Simulation summary

[PBEsol] LaS₄Tl₂Y (space group P2/m): formation energy = -1.51 eV atom⁻¹
[r²SCAN+D3(BJ)-ATM] HfO₈SiTi₂ (space group Cmm2): calculated Eg^dir = 2.126 eV
[rVV10] N₂O₂S₂Se (space group C2/c), under an applied pressure of 1.5 GPa (remark: without LO-TO splitting): maximum zone-center phonon frequency (no LO-TO splitting) = 1118 cm⁻¹
[HSE06] As₃Ge₂PZn₂ (space group C2): average volume per atom = 22.1 Å3/atom
[PET-OMat-S (machine-learned potential)] Sc2TeSe3 (space group P1): average volume per atom = 26.5 Å3/atom
[PET-OMat-S (machine-learned potential)] NiSn₂ (space group Fm-3m): formation energy = -0.17 eV atom⁻¹
[r²SCAN] MoPt₂Zr₃ (space group P4/mmm): density ρ = 11.35 g/cc, mean NN distance = 2.864 Å, cell length a = 3.412 Å, c = 9.552 Å, average distance from the Pt site to its 14 nearest neighbors = 3.083 Å
[PET-OMat-S (machine-learned potential)] Al₅As₅GaSb (space group P3m1): average volume per atom = 24.6 Å3/atom